Formula & Symmetry & Case & Functional & Result \\
\hline
ordered In$_{0.5}$Al$_{0.25}$Ga$_{0.25}$S & P1, #1 & - & PET-OMAD-S (machine-learned potential) & V/N 23.2 Å³ per atom \\
Nb3Mo4 & R3m & - & LDA & density of states within about 0.2 eV of the Fermi energy 0.556 states/eV per atom \\
ordered ZrAl$_{0.5}$In$_{0.5}$ & I4/mmm, #139 & - & MACE-MPA-0 (machine-learned potential) & isotropic shear modulus μ (Hill approximation) 45.71 GPa; Young's modulus (Voigt–Reuss–Hill average) 118.7 GPa; C$_{11}$ 124.2 GPa; C$_{12}$ 84.28 GPa; C$_{13}$ 78.34 GPa; C$_{33}$ 155.3 GPa \\
NiCu$_{4}$Sn & F$\bar{4}$3m, #216 & on the lattice of AuCu4Sn & r2SCAN & density of states within about 0.2 eV of the Fermi energy 0.597 states/eV per atom \\